Calculated properties

We ran r²SCAN on O (C2/m) (at 1.5 GPa) (remark: doubtful) and found that its conduction-band effective mass is 1.24 m_0.

When NaYbO$_2$ (#166) is calculated with SCAN+rVV10, the conduction-band effective mass is 0.39 m_0.